Interstitial H in zinc-blende GaP (F-43m) (charge -1, C3v symmetry, local vibrational mode: the highest of 2, mainly a stretch of Ga-H) was studied in r2SCAN (remark: rough, as the stretch pulls hard on its neighbours), where its harmonic wavenumber equals 1323 cm-1, its harmonic wavenumber (64-site cell, one k-point) equals 1325 cm-1 and its harmonic wavenumber (D in place of the defect's H) equals 940 cm-1.
Within r2SCAN, Sc(In) in ZnInGaO4 (zinc indium gallium oxide) (R3m) (ordered model, neutral) is found to have an on-site force constant of Sc (softest direction) of 8.4 eV/Å², an on-site force constant of Sc (intermediate direction) of 15.8 eV/Å² and an on-site force constant of Sc (stiffest direction) of 15.8 eV/Å².
Within r²SCAN+rVV10//rev-vdW-DF2, the reaction Ir(acac)2* → Ir(CH3C(O)CHC(CH2)O)(acac)* + H* on Si-terminated IrSi(011) (axes b < a < c) (acac: acetylacetonate) (remark: this method puts whole depositions too far uphill) is found to have a reaction energy (each species adsorbed separately) of -0.34 eV.
Within RPBE on r²SCAN+rVV10 geometries, lone palladium adatom on suspended monolayer 1H-MoTe2 with a molybdenum monovacancy (remark: not checked against measurements; a trap on the path costs more to leave; leaving the opening costs more) is found to have a barrier to pass through the sheet from where it lands of 0.15 eV.